Q: What does DD-PBE0 on HSE06 geometries give for an Y_Zr-F_O pair in monoclinic zirconia [P2_1/c, #14] (charge -1, spin 1/2, on the O site with 3 Zr at a mean 2.09 Å, about C1 symmetry, nucleus: Y with 6 O at 2.16 to 2.34 Å and 1 F at 2.24 Å, part of the defect, 4.24 Å from the atom with the most spin)?
A: The Voronoi spin population of the atom is 0.000 electrons.

Q: What does DD-PBE0 on HSE06 geometries give for an Al_Si-Al_Si pair in sinoite (disilicon dinitride oxide) (charge 0, spin 1, about C1 symmetry, nucleus: Si with 1 O at 1.61 Å and 3 N at 1.67 to 1.77 Å, 3.38 Å from the atom with the most spin)?
A: The Voronoi spin population of the atom is -0.008 electrons.

Q: What does PBEsol on HSE06 geometries give for an Y_Hf-Ti_Hf pair in m-hafnium oxide (charge 0, spin 1/2, about C1 symmetry, nucleus: Ti with 6 O at 1.84 to 2.15 Å, part of the defect, 2.79 Å from the atom with the most spin) (remark: a lower, rearranged state exists)?
A: The Voronoi spin population of the atom is -0.016 electrons.

Task: estimate the PBEsol on HSE06 geometries result for O on P's site next to a vacancy of Ga in zinc-blende GaP [F-43m] (charge 0, spin 1, about C3v symmetry, nucleus: P with 4 Ga at 2.36 to 2.37 Å, 3.91 Å from the atom with the most spin, mean of 3 alike).
Answer: Voronoi spin population of the atom 0.036 electrons

Task: estimate the PBEsol on HSE06 geometries result for a substitutional vanadium atom in α-germanium (at the measured lattice, charge -1, spin 1, about Td symmetry, nucleus: V with 4 Ge at 2.46 to 2.47 Å, part of the defect and with the most spin).
Answer: Voronoi spin population of the atom 2.058 electrons

Q: What does DD-PBE0 on HSE06 geometries give for Co_Hf in hafnon (hafnium silicate) (charge 0, spin 5/2, about Cs symmetry, nucleus: Si with 4 O at 1.58 to 1.66 Å, 3.3 Å from the atom with the most spin)?
A: The Voronoi spin population of the atom is -0.012 electrons.

Q: What does HSE06 hybrid DFT give for a Si_Al-N_O pair in α-alumina (charge +1, spin 1/2, about C1 symmetry, nucleus: Si with 5 O at 1.77 to 1.91 Å and 1 N at 1.80 Å, part of the defect, 1.8 Å from the atom with the most spin)?
A: The Voronoi spin population of the atom is -0.003 electrons, the local s-channel spin population (PAW-sphere projection) is -0.004 electrons, the p-orbital spin population in the atom's PAW sphere is -0.007 electrons and the d-orbital spin population in the atom's PAW sphere is 0.002 electrons.

Q: What does PBEsol on HSE06 geometries give for a Sn_Si-Mg_Si pair in α-quartz silica [P3_221, #154] (charge -1, spin 1/2, about C1 symmetry, nucleus: Sn with 4 O at 1.90 to 1.93 Å, part of the defect, 1.93 Å from the atom with the most spin) (remark: HSE06, which gave the structure, may spread the hole too far)?
A: The Voronoi spin population of the atom is -0.003 electrons.

Q: What does HSE06 hybrid DFT give for Zn_Si in β-silicon carbide (3C polytype, charge 0, spin 1, about C3v symmetry, nucleus: Si with 4 C at 1.85 to 1.89 Å, 1.85 Å from the atom with the most spin, mean of 3 alike)?
A: The Voronoi spin population of the atom is -0.001 electrons, the local s-channel spin population (PAW-sphere projection) is -0.003 electrons, the p-orbital spin population in the atom's PAW sphere is -0.006 electrons and the d-orbital spin population in the atom's PAW sphere is 0.006 electrons.

Q: What does r2SCAN on HSE06 geometries give for Zn on Si's site next to interstitial Cr in diamond cubic Si [Fd-3m] (charge 0, spin 2, about Cs symmetry, nucleus: Si with 4 Si at 2.33 to 2.36 Å, 4.88 Å from the atom with the most spin)?
A: The Voronoi spin population of the atom is 0.024 electrons.

Task: estimate the DD-PBE0 on HSE06 geometries result for a V_As-Sn_Ga pair in zincblende gallium arsenide (charge +1, spin 1/2, about Cs symmetry, nucleus: Ga with 3 As at 2.48 to 2.50 Å, with the most spin) (remark: this charge is never the stable one).
Answer: Voronoi spin population of the atom 0.346 electrons

Task: estimate the DD-PBE0 on HSE06 geometries result for a W_In-Mg_Zn pair in monoclinic IGZO (InGaZnO4) [P2/m, #10] (Ga and Zn ordered in rows, charge +2, spin 1/2, on the In site with 6 O at a mean 2.19 Å, about C1 symmetry, nucleus: W with 6 O at 1.92 to 2.04 Å, part of the defect and with the most spin) (remark: sensitive to the k-mesh).
Answer: Voronoi spin population of the atom 0.761 electrons